reaction IrCp(CO)2* + H* → Ir(CO)2* + CpH* on Ir(100)
functional: optB88-vdW//rev-vdW-DF2
remark: the same calculation in rev-vdW-DF2 missed its lab check; an adsorbate's ring lies on the surface, and has nearly left its metal; the path may rise further; only an estimate, as no saddle converged
activation barrier from the separately adsorbed reactants: 1.14 eV

clean GaN(101̄0), C atom (in CH3; bonded to 3 H, and to Ga of the surface) of reacted AlMe2Cl (split into CH3AlCl (on Ga and N) and CH3 (on Ga)), coverage 1.01 × 10¹⁴ cm⁻²
functional: HSE06 ΔSCF on r2SCAN+rVV10 geometries
remark: its lab check passed, but had no case like this; other products may be lower
core-level C 1s binding energy (from the vacuum level of the adsorbate-free surface, calibrated to one measured line): 288.02 eV

monoclinic HfO₂, complex formed by substitutional Ta on the Hf site and H at an interstitial site, total spin moment of 1 μB in the -1 charge state and 2 μB in the -2 charge state, with a metastable structure in the -1 charge state
functional: DD-r2SCAN
remark: the pair isn't bound at some charges; such values missed their lab check
vertical photoionization energy (electron release from charge -2): 1.80 eV

BaZrO₃ perovskite with 1 Ba on Zr sites and 1 oxygen vacancy per 8 f.u., most stable configuration found, fully relaxed, P1 symmetry, pseudocubic a ≤ b ≤ c
functional: LDA
remark: not checked against measurements; the cell is polar, so this may be a frozen ferroelectric's response; includes local shifts around the defects
ionic polarization from formal charges: 20.0 μC/cm²

clean NiAl(110) surface, ordered monolayer of the phosphonic acid C18H39O3P (R-PO(OH)2 → RPO3H* + ½ H2, R = octadecyl), 3.46 molecules/nm², 2 per cell
functional: optB88-vdW on rev-vdW-DF2 geometries
remark: not checked against measurements; noisy by about 0.05 eV
work function of the uncoated surface: 4.89 eV

the reaction WOF4* + H* → WOF3* + HF* on Si-terminated tetragonal WSi2(112) precovered with 7.2 H per nm², 1.24 nm² cell
functional: rev-vdW-DF2
remark: this method missed its lab check on clean surfaces' barriers; it binds differently on the clean surface
energy of the transition state less that on the clean surface, both relative to the gas: 0.15 eV

ordered inverse spinel Zn₂SnO₄ (P4₁22, No. 91), Cu at an interstitial site
functional: DD-RSH-CAM
remark: a lower state may be missing; this method missed its lab check on levels
zero phonon line (hole capture at charge +1): 3.98 eV
relaxation energy (hole capture at charge +1): 1.75 eV
mean phonon energy (hole capture at charge +1): 44 meV
classical barrier to nonradiative capture (hole capture at charge +1): 0.71 eV
emission peak if radiative (hole capture at charge +1): 2.23 eV
emission width at 300 K (hole capture at charge +1): 0.78 eV

Be/Zr co-substituted wurtzite AlN with cation-site fractions of 4.17% Be and 4.17% Zr, zero stress, single Al₄₄Be₂Zr₂N₄₈ SQS, homogeneous polarization switching via the nonpolar h-BN-like phase
functional: r2SCAN+rVV10
remark: this method missed its lab check; real films switch at far lower fields
intrinsic coercive field from the path's steepest slope (forward): 26.9 MV/cm
intrinsic coercive field from the path's steepest slope (backward): 27.4 MV/cm

clean Ru(0001), C atom (in C14H18Ru; bonded to H and 2 C, and to Ru of the surface; C-C 1.44 Å, C-surface Ru 2.26 Å; one of 2 alike) of reacted Ru(EtCp)2 (rearranged), coverage 0.99 × 10¹⁴ cm⁻²
functional: r2SCAN on r2SCAN+rVV10 geometries
remark: other products may be lower
Bader charge of C (ground state): -0.14 e
Bader charge of C (with the core hole, counting its charge): -1.22 e
adsorbate's gain of Bader electrons with the core hole (which overstates the charge transfer): 0.84
range of the initial-state C 1s shifts over the like atoms (highest less lowest): 0.22 eV

monoclinic ZrO₂, C at an interstitial site, total spin moment of 1 μB in the -1 charge state and 0 μB in the -2 charge state, with a metastable structure in the -2 charge state
functional: r2SCAN
remark: one charge is never the lowest (negative U)
mass-weighted displacement ΔQ between the charge states (-1/-2): 2.17 amu^½ Å
largest displacement of an atom between the charge states (-1/-2): 0.15 Å

wurtzite AlN (P6₃mc, No. 186), complex formed by substitutional Ge on the Al site and substitutional Ti on the Al site, ground-state configuration in each charge state
functional: HSE06
remark: not checked against measurements
relaxation volume (charge +1, Fermi level at the valence band top): 5.2 Å³
relaxation volume (charge +1, Fermi level at the conduction band bottom): 12.2 Å³
slope of the formation energy with tensile biaxial strain in the (001) plane (charge +1, Fermi level at the valence band top): -38 meV/%
slope of the formation energy with tensile strain under uniaxial stress along [100] (charge +1, Fermi level at the valence band top, minimum over orientations): -26 meV/%
slope of the formation energy with tensile strain under uniaxial stress along [100] (charge +1, Fermi level at the valence band top, maximum over orientations): -8 meV/%

HfZrO₄ (Pc, No. 7), complex formed by substitutional Al on the Zr site and substitutional Al on the Zr site, polar orthorhombic phase, Hf and Zr in alternate (001) planes, charge -1, spin 1/2, about C1 symmetry, nucleus: Al with 6 O at 1.87 to 2.04 Å, part of the defect, 1.87 Å from the atom with the most spin
functional: HSE06
remark: this charge is never the stable one; the isotropic part lacks core polarization
isotropic ²⁷Al hyperfine coupling a: -29.7 MHz
axial ²⁷Al hyperfine coupling b (A∥ = a + 2b): 1.33 MHz

amorphous In-Zn oxide (In:Zn = 5:1), O atom (bonded to 4 In; 3.23 Å from the defect) at an O vacancy (charge +2; the missing O was bonded to 3 In; nearest metals In at 2.3 Å, In at 2.5 Å, In at 3.0 Å, In at 3.6 Å and In at 3.7 Å)
functional: r2SCAN
remark: such values missed their lab check; a learned potential made the glass; includes a lasting rearrangement of the glass
quadrupole coupling C_Q of ¹⁷O: 1.83 MHz
field-gradient asymmetry η: 0.74

amorphous SiO₂ surface model (OH coverage = 4.1 nm⁻²), band of the O-H stretch of OH bonded to Hf (the lower in wavenumber of 2 such; one mode per cell) at the reacting site before the step O-H* + O-Hf(OH)3* → (O)2Hf(OH)2* + H2O (earlier: HfCl4 binds at O-H and loses Cl as HCl, then H2O replaces the grafted group's Cl with OH, releasing HCl (three times)), slab model with a cell area of 1.5 nm²
functional: rev-vdW-DF2
remark: not checked against measurements; one small patch, and a learned potential made the glass
infrared intensity (per cell, field normal to the surface): 29 km/mol

hydroxyl-covered (0001) face of alpha-Al₂O₃ with 15.3 bridged OH groups/nm², band of the Al-O stretch of OH bonded to two Al and Hf (the higher in wavenumber of 2 such; one mode per cell) at the reacting site after the step O-H* + O-HfCl3* → (O)2HfCl2* + HCl (earlier: HfCl4 binds at O-H and loses Cl as HCl), slab model with a cell area of 1.4 nm²
functional: rev-vdW-DF2
remark: the product may have lower forms
mean length of the stretching bonds: 1.827 Å

Ge(100)-(2×1), with one OH and one H on each dimer, and every OH on the same side of the row, O atom (in C5H2F6O2; bonded to C, and to Ge of the surface; accepting an H bond from O) of reacted hexafluoroacetylacetone (enol) (turned into C5H3F6O3 (with OH from the slab, on Ge)), coverage 0.78 per nm²
functional: r2SCAN+rVV10
remark: other products may be lower
bond length O-C: 1.43 Å
bond length O-Ge (to the surface): 1.84 Å
hydrogen-bond length from H to its acceptor (accepted from O): 1.73 Å
height above the adsorbate-free surface's top heavy atom: 0.0 Å

rock salt MgO, complex formed by substitutional Na on the Mg site and substitutional Ti on the Mg site, charge 0, spin 1/2, about Cs symmetry, nucleus: O with 1 Ti at 1.98 Å, 4 Mg at 2.04 to 2.22 Å and 1 Na at 2.24 Å, 1.98 Å from the atom with the most spin
functional: DD-PBE0 on HSE06 geometries
isotropic ¹⁷O hyperfine coupling a: 2.97 MHz
axial ¹⁷O hyperfine coupling b (A∥ = a + 2b): 0.48 MHz
quadrupole coupling eQVzz/h of ¹⁷O: 1.21 MHz
net spin on the atom (in its Voronoi cell): -0.005 electrons

Y-doped polar orthorhombic HfO₂ (Pca2₁) with Y on 6.25% of cation sites and charge-compensating vacancies on 1.56% of O sites, biaxially strained (-1%) (001) film, single Hf₃₀Y₂O₆₃ SQS, coherent polarization reversal, O-crossing path through Pbcm (cation planes traversed)
functional: r2SCAN
remark: not checked against measurements
switching barrier: 173.1 meV per formula unit
energy of the reversed state relative to the start, with the dopants left in place: 3.0 meV per formula unit
spontaneous polarization (half the charge switched along c): 67.9 μC/cm²

nitrided SiO2 on the polar faces of 4H-SiC, N atom (bonded to 1 H at 1.03 Å and 3 Si at 1.86 to 1.96 Å; bonded to the added H; 1.2 Å into the amorphous SiO2 from the interface at the Si face (0001) of 4H-SiC) at interstitial H (charge +1; 1.4 Å into the amorphous SiO2 from the interface at the Si face (0001) of 4H-SiC) in a stack
functional: PBEsol ΔSCF on HSE06 geometries
remark: atoms' shifts narrowly missed their lab check; one small model of the interface
core-level N 1s binding energy (from the valence band maximum of 4H-SiC, calibrated to one measured line): 399.35 eV

gaseous IrCl3Br, name: bromotrichloroiridium
functional: binary-encounter-Bethe (BEB) theory on G0W0 levels//ωB97X-D3(BJ)
remark: not checked against measurements; a ground state's spin is unsure
total electron-impact ionization cross section at 100 eV: 19.3 Å²
total electron-impact ionization cross section at 200 eV: 15.0 Å²
total electron-impact ionization cross section at 500 eV: 8.63 Å²
total electron-impact ionization cross section at 1000 eV: 5.19 Å²

reaction Rh(acac)(cod)* → Rh(cod)* + acac* on Rh(111) precovered with 10.2 Si per nm², 1.57 nm² cell, acac: acetylacetonate, cod: 1,5-cyclooctadiene
functional: harmonic transition-state theory on optB88-vdW//rev-vdW-DF2
remark: the same calculation in rev-vdW-DF2 missed its lab check on clean surfaces' barriers; only an estimate, as no saddle converged; may be too fast, as any rise to the separated fragments isn't counted
log10 of the reaction probability per collision from the gas (300 °C): 0.0

sinoite (Si₂N₂O), complex formed by substitutional F on the O site and substitutional P on the Si site, defect charge -1, electron spin 1/2, point symmetry ~C1
functional: r2SCAN on HSE06 geometries
remark: this charge is never the stable one
net spin on all the F atoms: 0.00 electrons
net spin on all the N atoms: 0.27 electrons
net spin on all the O atoms: 0.09 electrons
net spin on all the P atoms: 0.43 electrons
net spin on all the Si atoms: 0.21 electrons

SiH₂Cl* on Si-terminated NbSi₂(101̄2) precovered by CH₃* at 7.8 nm⁻², periodic surface cell of 1.53 square nanometres
functional: RPBE//rev-vdW-DF2
remark: the same calculation in rev-vdW-DF2 missed its lab check on clean surfaces; the surface itself rearranges; the layer rearranges into a higher form than its reference, and a lower one may exist; may include a further rebuilding of the surface
formation energy (against SiH4(g), HCl(g) and H2(g)): -0.06 eV
change in adsorption energy from the clean surface (positive if weaker): 0.96 eV

hydroxylated hexagonal La2O3(0001), with 10.0 OH per nm², gain peak (mostly the O-H stretch of weakly hydrogen-bonded OH bonded to three La; the 3rd highest in wavenumber of 3 such) in the infrared difference spectrum (after less before, reacting groups only, field normal to the surface, 20 cm-1 line width) of the step O-H* + HfCl4 → O-HfCl3* + HCl, 1.2 nm² cell
functional: r2SCAN+rVV10
remark: not checked against measurements; one of several forms of this termination; the product may have lower forms
infrared intensity gained (per cell, as that of one line of the same height): 21 km/mol

substitutional beryllium on an tantalum site in a-Ta₇₅Si₂₅, average over sites
functional: RPBE on r2SCAN geometries
remark: not checked against measurements; a learned potential made the glass; sites were chosen for an easy hop of the host's atom
binding energy to a neighbouring Ta vacancy (positive if they attract): -0.03 eV
barrier to hop into a neighbouring Ta vacancy: 0.51 eV
activation energy of the vacancy hop relative to Ta's own (barrier difference less binding): 0.08 eV

zinc blende GaAs, Mn at an interstitial site, net charge: +2, number of unpaired electrons: 5
functional: PBEsol
distance from Mn to As (the 4 nearest As): 2.51 Å
stretching force constant between Mn and As (the 4 nearest As): 3.9 eV/Å²
distance from Mn to Ga (the 6 nearest Ga): 2.92 Å
stretching force constant between Mn and Ga (the 6 nearest Ga): 1.2 eV/Å²

the reaction Ti(CH3)2Cp2(g) + 31/3 SiH2Cl2(g) → TiSi2(s) + 25/3 SiCl2(g) + 6 C2H4(g) + 13/3 H2(g) + 4 HCl(g)
functional: ωB97M-V with measured sublimation enthalpies and rev-vdW-DF2's formation energy of the solid
remark: this method missed its lab check
reaction enthalpy at 298 K: 15.53 eV

(100)-oriented silicon with 13.5 × 10¹⁴ fluorine atoms/cm² added to its bare p(2×2) asymmetric-dimer surface, one impact of a neutral 35 eV Ar atom, normal incidence, aimed 0.1 Å from the highest Si atom, on a line passing 1.30 Å from an F 0.8 Å above the top and 1.50 Å from an F 0.6 Å above the top, slab at 0 K
functional: r2SCAN molecular dynamics
remark: not checked against measurements; one trajectory, not a mean
number of the slab's bonds left broken (between the atoms that remain, after relaxing): 2
number of new bonds in the slab (between the atoms that remain, after relaxing): 2

chlorine adatom on platinum (100)
functional: PBEsol
remark: not checked against measurements
adsorption energy from the free atom (negative if bound): -3.527 eV

gaseous GaMe3(OH2), name: aquatrimethylgallium
functional: G0W0@ωB97X-D3(BJ)//ωB97X-D3(BJ)
binding energy of occupied level 1 (counted from the highest, with levels of like energy grouped): 9.3 eV

Si-P bond breaking in the cluster SiF₃-PH₂, modelling phosphorus-doped silicon, by HF₂⁻ in aqueous solution, microsolvated by 3 extra waters, 1 mol/L etchant, associative route
functional: PBE0-D3(BJ)/SMD//B3LYP-D4
remark: this method missed its lab check
Gibbs energy of the product complex relative to the separated reactants (25 °C): -101.8 kJ/mol

a-WO₃, reaction W-O + H2S → W-SH + H-O of one molecule with one W-O bond, at one 1.7 Å bond picked for a low product, with the attacked W bonded to 4 O, and the leaving O to 1 W
functional: rev-vdW-DF2 on r2SCAN+rVV10 geometries
remark: the same calculation in r2SCAN+rVV10 missed its lab check on reaction energies; a learned potential made the glass; its cells are open ones, with large voids; the search is unsure in glasses with a metal; the attacked bond doesn't fully break
reaction energy (from the free gas and the empty glass, negative if favourable): -0.89 eV